Computed values

Within r²SCAN+rVV10, Ru3P4 (Pmn2_1) is found to have a ΔHf of -0.62 eV per atom.